When tetragonal Ti$_2$Zn$_2$Al (130) (P4/m, #83) is calculated with r2SCAN, the surface energy σ is 1.72 J/m^2. We ran HSE06, as a correction to r²SCAN on perovskite YCrO$_3$ (121) (remark: about 0.3 eV less on a face of like energy) and found that its electron affinity (EA) from the HSE06 hybrid functional is 2.25 eV and its ionisation potential at the HSE06 level is 6.68 eV. We ran derived from r²SCAN+rVV10, and from the RPA on the lowest face (on RPBE's orbitals, with r²SCAN+rVV10's relaxation) on Ruddlesden-Popper Ba2PbO4 (I4/mmm) and found that its Griffith fracture toughness (RPA) is 0.419 MPa √m. When orthorhombic Sm$_3$Co$_2$Ge$_3$ (010) (Cmcm, #63) (without spin polarization) is calculated with PBEsol, the surface energy σ is 0.89 J/m^2.